Simulation summary

Q: What does r²SCAN+rVV10 give for a surface O atom (bonded to 4 La; 1.0 Å below the adsorbate-free surface's top heavy atom) beside reacted SiH2Cl2 (split into ClH2Si (on La and O) and Cl (on La)) on bare hexagonal La2O3(0001) (coverage 0.83 per nm²) (remark: other products may be lower)?
A: The d$_{min}$(O–La) is 2.32 angstrom and the longest O–La bond is 2.52 angstrom.